Calculated properties

When an N atom (bonded to 2 C and Mo, and to Mo of the surface; one of 2 alike) of intact adsorbed Mo(NtBu)2(NMe2)2 on clean Mo(110) (coverage 0.65 × 10¹⁴ cm⁻²) is calculated with r2SCAN+rVV10 (remark: at best metastable, as a reacted form is lower), the shortest N–C bond length is 1.45 Å, the largest bond length d(N–C) is 1.46 Å, the N–Mo bond length is 2.19 Å, the length of the N-Mo bond to the substrate is 2.20 Å and the height along the surface normal, measured from the adsorbate-free slab's topmost heavy atom is 2.2 Å.